Simulation summary

| crystal | space group | functional | electron effective mass [electron masses] |
|---|---|---|---|
| Mo1 S2 Se2 W1 | P-6m2 | PBE+D3(BJ) | 0.50 |